First-principles data

At the PET-OMat-S (machine-learned potential) level, As4 Si3 (P-43m, cubic) shows a bulk modulus of 55 GPa. At the LDA level, B1 SiC shows a bulk modulus of 271 GPa. As measured, SiC (phase not stated) has a bulk modulus of 226.5 GPa (ceramic, hot-pressed with AlN sintering aid, ultrasonic). According to MACE-MPA-0 (machine-learned potential), Co3 Fe2 Pt3 (Fmmm, orthorhombic) has a bulk modulus of 216 GPa. According to MACE-MPA-0 (machine-learned potential), Ba2 O6 P1 Sb1 (Fm-3m, cubic) has a bulk modulus of 129 GPa.